DFT results

MgS in P42/mnm
functional: revTPSS
remark: doubtful: it includes the strain energy of another functional's geometry
formation energy per atom: -1.46 eV atom⁻¹
observed: MgS (Fm-3m): formation enthalpy -346 kJ/mol (298.15 K)

Y<sub>6</sub>AsBi<sub>2</sub>Sb<sub>3</sub> in C2
functional: DFT (PBEsol)
formation energy per atom: -1.18 eV atom⁻¹

ZrSn<sub>2</sub>SSe<sub>5</sub> in Cm
functional: r²SCAN+D3(BJ)
formation energy per atom: -0.81 eV atom⁻¹

CaSc2Pd2 in P4/mbm
functional: DFT (PBEsol)
formation energy per atom: -0.63 eV atom⁻¹